rock-salt MgO with 1 Be for Mg in 16 formula units, (001) film at -1% biaxial strain, space group Cm, pseudocubic axes a ≤ b, single domain at 0 K and fixed strain by PBEsol (remark: the same calculation in r2SCAN+rVV10 missed its lab check; r2SCAN+rVV10 misses the rise in permittivity seen in real (Be,Mg)O films) → isotropic average of the static dielectric tensor 10.4, through-thickness static relative permittivity 11.5, ε$_a$(0) 9.91, static ε$_r$ along b 9.91, static ε$_r$ along c 11.5
tin-doped HfO$_2$ in the polar Pca2_1 phase, Sn on 3.12% of cation sites, no applied stress, one SQS realization with cell contents Hf$_{31}$SnO$_{64}$ by HSE06 → tr(ε^S)/3 (static, relative) 20.9, static dielectric tensor component ε$_{11}$ at fixed strain, with 1 along the long axis a 18.3, ε$_b$ at fixed strain (static) 22.6, low-frequency dielectric constant along [001], the polar axis, at constant strain 21.9
calcium-doped ZrO$_2$ in the polar Pca2_1 phase, Ca on 3.12% of cation sites with compensating V_O on 1.56% of O sites, (111) growth plane, -1% biaxial strain, disorder represented by a single quasi-random Zr$_{31}$CaO$_{63}$ supercell by r²SCAN+rVV10 (remark: not checked against measurements) → tr(ε^S)/3 (static, relative) 24.5, ε$_⊥$ (static, normal to the film plane, fixed strain) 25.6, mean high-frequency relative permittivity 4.99, static dielectric tensor component ε$_{11}$ at fixed strain, with 1 along the long axis a 20.8, ε$_b$ at fixed strain (static) 25.3, low-frequency dielectric constant along [001], the polar axis, at constant strain 27.3
polar orthorhombic (Pca21) Hf0.5Zr0.5O2 with Gd on 6.25% of the cation sites and compensating vacancies on 1.56% of the O sites, (001) film at +1% biaxial strain, one quasi-random Hf15Zr15Gd2O63 cell by r²SCAN+rVV10 (remark: not checked against measurements) → tr(ε^S)/3 (static, relative) 24.1, ε$_⊥$ (static, normal to the film plane, fixed strain) 25.6, mean high-frequency relative permittivity 4.83, static dielectric tensor component ε$_{11}$ at fixed strain, with 1 along the long axis a 20.7, ε$_b$ at fixed strain (static) 25.9, low-frequency dielectric constant along [001], the polar axis, at constant strain 25.6
ZrO$_2$:Ce (9.38 cat%) in the monoclinic P21/c phase, no applied stress, one SQS realization with cell contents Zr$_{29}$Ce$_3$O$_{64}$ by r²SCAN → tr(ε^S)/3 (static, relative) 21.4, smallest principal component of the clamped static dielectric tensor 18.2, intermediate principal clamped static permittivity ε^S 22.0, highest principal component of the static clamped-strain permittivity 23.9
tetragonal (P42/nmc) ZrO2 with Y on 6.25% of the cation sites and Nb on 6.25% of the cation sites, stress-free, one quasi-random Zr28Y2Nb2O64 cell by PBEsol (remark: the same calculation in r2SCAN+rVV10 missed its lab check) → tr(ε^S)/3 (static, relative) 46.7, smallest principal component of the clamped static dielectric tensor 22.2, intermediate principal clamped static permittivity ε^S 53.2, highest principal component of the static clamped-strain permittivity 64.7
charge-compensated La/Gd co-doped polar orthorhombic ZrO$_2$ (Pca2_1) with La on 3.12% and Gd on 3.12% of cation sites and vacancies on 1.56% of O sites, no applied stress, one SQS realization with cell contents Zr$_{30}$LaGdO$_{63}$ by PBEsol → tr(ε^S)/3 (static, relative) 26.9, static dielectric tensor component ε$_{11}$ at fixed strain, with 1 along the long axis a 23.2, ε$_b$ at fixed strain (static) 28.5, low-frequency dielectric constant along [001], the polar axis, at constant strain 29.1
polar orthorhombic (Pca21) ZrO$_2$ with Ba on 3.12% of the cation sites and Nb on 6.25% of the cation sites, no applied stress, one SQS realization with cell contents Zr$_{29}$Nb$_2$BaO$_{64}$ by r²SCAN+rVV10 → tr(ε^S)/3 (static, relative) 27.3, static dielectric tensor component ε$_{11}$ at fixed strain, with 1 along the long axis a 23.3, ε$_b$ at fixed strain (static) 30.0, low-frequency dielectric constant along [001], the polar axis, at constant strain 28.6
monoclinic P21/c Hf$_{0.5}$Zr$_{0.5}$O$_2$ co-doped with Sc (12.5%) and Nb (12.5%) on the cation sublattice, no applied stress, one SQS realization with cell contents Hf$_{12}$Zr$_{12}$Sc$_4$Nb$_4$O$_{64}$ by PBEsol → tr(ε^S)/3 (static, relative) 21.0, smallest principal component of the clamped static dielectric tensor 16.9, intermediate principal clamped static permittivity ε^S 21.9, highest principal component of the static clamped-strain permittivity 24.1
Hf$_{0.5}$Zr$_{0.5}$O$_2$:Ce (12.5 cat%) in the monoclinic P21/c phase, no applied stress, one SQS realization with cell contents Hf$_{14}$Zr$_{14}$Ce$_4$O$_{64}$ by r²SCAN+rVV10 → tr(ε^S)/3 (static, relative) 20.3, smallest principal component of the clamped static dielectric tensor 17.1, intermediate principal clamped static permittivity ε^S 20.9, highest principal component of the static clamped-strain permittivity 22.8
silicon-doped ZrO$_2$ in the polar Pca2_1 phase, Si on 6.25% of cation sites, (111) growth plane, 0% biaxial strain, disorder represented by a single quasi-random Zr$_{30}$Si$_2$O$_{64}$ supercell by LDA (remark: not checked against measurements) → tr(ε^S)/3 (static, relative) 26.1, ε$_⊥$ (static, normal to the film plane, fixed strain) 27.0, mean high-frequency relative permittivity 5.36, static dielectric tensor component ε$_{11}$ at fixed strain, with 1 along the long axis a 19.6, ε$_b$ at fixed strain (static) 28.1, low-frequency dielectric constant along [001], the polar axis, at constant strain 30.6
Al/Ta co-substituted anatase TiO$_2$ with 1 Al and 1 Ta on the Ti sublattice per 16 f.u., lowest arrangement found, stress-free, space group Pmm2, the ideal anatase cell's axes a ≤ b, single domain at 0 K and fixed strain by r²SCAN+rVV10 with PBEsol's Born charges and ε∞ (remark: this method missed its lab check) → isotropic average of the static dielectric tensor 41.0, ε$_a$(0) 48.1, static ε$_r$ along b 50.2, static ε$_r$ along c 24.8